First-principles data

4H-carborundum, substitutional fluorine on the carbon site neighboring a missing carbon atom, 4H polytype, charge 0, spin 1/2, on the quasi-cubic site of C and the quasi-cubic site of C, about C1 symmetry, nucleus: C with 4 Si at 1.86 to 1.89 Å, 1.86 Å from the atom with the most spin by r²SCAN on HSE06 geometries (remark: in a test radical the isotropic part was over 25% off the all-electron value) → isotropic ¹³C hyperfine coupling constant 7.05 MHz, ¹³C anisotropic hyperfine parameter b (A∥ = a + 2b) 3.21 MHz